Simulation summary

an O vacancy with added H near the interface of amorphous HfO2 on amorphous SiO2, 2.7 Å into the amorphous HfO2 from interface 1 by HSE (remark: one site in one model; a metastable level; includes a wider rearrangement of the stack; this method missed its lab check) → trap energy E$_T$ − E$_V$ for the 0/-1 transition, with respect to the a-HfO$_2$ valence band 4.34 eV
Zn on Hf's site near the interface of amorphous HfO2 on amorphous In3GaZn2O8, 1.7 Å into the amorphous HfO2 from interface 2, at a site bonded to 6 O by HSE (remark: one site in one model; involves a charge at which the stack's own anions bond to each other; not converged with the cell's size; this method missed its lab check) → trap energy E$_T$ − E$_V$ for the 0/-2 transition, with respect to the a-HfO$_2$ valence band 1.64 eV, trap level (0/-2) below E$_C$ of a-HfO$_2$ 3.92 eV
oxygen interstitial near the heterointerface of an amorphous HfO$_2$ film on amorphous Al$_2$O$_3$, d = 3.2 Å from interface 2 (a-HfO$_2$ side), Al_1Hf_1O_1 neighbour shell at q = +2, Al_1Hf_2 at q = -2 by r²SCAN (remark: one site in one model; its depth differs with its charge; the same calculation in HSE06 missed its lab check) → trap energy E$_T$ − E$_V$ for the 0/-2 transition, with respect to the a-HfO$_2$ valence band 1.00 eV
an N vacancy near the interface of HfO2 on GaN(0001), 1.5 Å into the GaN from interface 1, the Ga face, (0001), of GaN against HfO2, at a site bonded to 4 Ga by HSE (remark: one site in one model; one charge is only metastable; the defect moves or rebonds away from this site; includes a wider rearrangement of the stack; this method missed its lab check) → trap energy E$_T$ − E$_V$ for the +1/-1 transition, with respect to the a-HfO$_2$ valence band 4.74 eV, trap level (+1/-1) below E$_C$ of a-HfO$_2$ 0.82 eV